First-principles data

crystal, space group, case, functional, remark, substitution energy E_sub [eV]
Cd4Hg2SSe5, P3m1, "Te-on-Se substitution (Te_Se) (site 5 of 5), substitution level 1/15", DFT-LDA, -, 0.38
ZnCdSe2, P3m1, "Al substituting for Zn (site 1 of 2), 1 in 8", DFT (PBE), doubtful, 0.54
GeSnO4, Cmmm, "Bi-on-Ge substitution (Bi_Ge), substitution level 1/4", DFT-LDA, doubtful: it includes the strain energy of another functional's geometry, 3.78
Hf2ZrS6, -, "Sb-on-S substitution (Sb_S) (next to 3 Hf) in a sheet, substitution level 1/18", DFT-LDA, doubtful: it includes the strain energy of another functional's geometry, 3.25